When K<sub>2</sub>NaBi (P6<sub>3</sub>/mmc) is calculated with GGA-PBEsol, the lowest Γ-point phonon frequency excluding acoustic modes (imaginary reported as negative) is 31.87 cm-1. When RaAgSF (P4/nmm) is calculated with HSE, the cell volume per atom is 22.5 Å³/atom. We ran PET-OMat-S (machine-learned potential) on HfNbSi<sub>2</sub>C<sub>4</sub> (P3m1) and found that its lowest Γ-point phonon frequency excluding acoustic modes (imaginary reported as negative) is 48.69 cm-1. When Zn5SeTe4 (I-4) is calculated with HSE, the calculated density is 5.481 g/cm^3, the mean nearest-neighbour (NN) spacing is 2.572 Å, the lattice constant a is 9.579 Å, the lattice parameter c is 6.051 Å and the ⟨d⟩ from the Se site to its 4 NNs is 2.495 Å.